Lu:HfO₂ in the antipolar Pbca phase, 6.25 cation% Lu, with compensating V_O on 1.56% of O sites, clamped to the polar phase's (111) plane at 0% biaxial strain, in its own lowest orientation, one quasi-random Hf30Lu2O63 cell / r2SCAN+rVV10 / mean net Bader charge of Lu 2.20 e / mean net Bader charge of Hf 2.73 e / mean net Bader charge of O -1.37 e